First-principles data

r²SCAN+rVV10 predicts that Tl2CaCeSe4 (P2/m) has a hole effective mass at 6° from the normal to the ab plane of 0.38 m_e, a b-axis hole effective mass of 0.87 m_e and an effective hole mass along a direction 6° from the a axis of 1.6 m_e.

r²SCAN predicts that bromopyromorphite (BrO₁₂P₃Pb₅) has a m_h* (ab plane) of 2.4 m_e and a m_h* (∥ c) of 1.2 m_e.

r²SCAN+rVV10 predicts that Rb4YNp3S8 (R-3m) has a m_h* (ab plane) of 1.0 m_e and a m_h* (∥ c) of 17 m_e.

r²SCAN+rVV10 gives rhombohedral Br₈K₃SnTl₃ (R3̄m) a m_h* (ab plane) of 4.0 m_e and a m_h* (∥ c) of 8.9 m_e.

r²SCAN+rVV10 gives triclinic C₅H₁₃KN₂O₉P₂ (P1̄) an effective hole mass along a direction 2° from the a axis of 2.7 m_e and a hole effective mass at 4° from the normal to the ab plane of 27 m_e.

r²SCAN+U predicts that orthorhombic MoO₆Ra₂Y (Immm) has a m_h* (∥ c) of 2.5 m_e, a b-axis hole effective mass of 3.9 m_e and an effective mass of holes in the a direction of 5.2 m_e.

r²SCAN+rVV10 gives tetragonal Al₂Se₅ (I4/m) a m_h* (ab plane) of 0.86 m_e and a m_h* (∥ c) of 2.2 m_e.

r²SCAN gives alpha-HC(NH2)2SnI3 (Amm2) a m_h* (∥ c) of 0.10 m_e, a b-axis hole effective mass of 0.12 m_e and an effective mass of holes in the a direction of 0.13 m_e.

r²SCAN+rVV10 gives rhombohedral NbSSe (R3m) a m_h* (ab plane) of 2.2 m_e and a m_h* (∥ c) of 21 m_e.

r²SCAN+rVV10 gives monoclinic AgO₈Re₂Tl (C2/m) a b-axis hole effective mass of 6.7 m_e and a hole mass along an axis tilted 23° from [101] of 34 m_e.

r²SCAN gives tetragonal Ba₂F₈Th (I4/mmm) a m_h* (ab plane) of 17 m_e and a m_h* (∥ c) of 9.4 m_e.

r²SCAN+rVV10 gives monoclinic Cl₆HOsTl (Cm) a hole mass along an axis tilted 6° from [101] of 3.3 m_e, a hole effective mass at 27° from the c axis of 3.5 m_e and a b-axis hole effective mass of 11 m_e.